DFT results

1. bare Ru(0001) slab, reaction [C4H9S]* + AlCl3 → Cl* + [C4H9S]AlCl2 at a full inhibitor layer of butanethiol (bound by BuSH → C4H9S* + ½ H2; 5.7 per nm²), lateral cell area: 1.57 nm²: optB88-vdW//r2SCAN+rVV10 (remark: not checked against measurements) reaction energy (from the separated reactants to the adsorbed products) 0.96 eV
2. P2(a) → 2 P(a) over Mo(321): RPBE//rev-vdW-DF2 (remark: not checked against measurements) reaction energy (each species adsorbed separately) -1.42 eV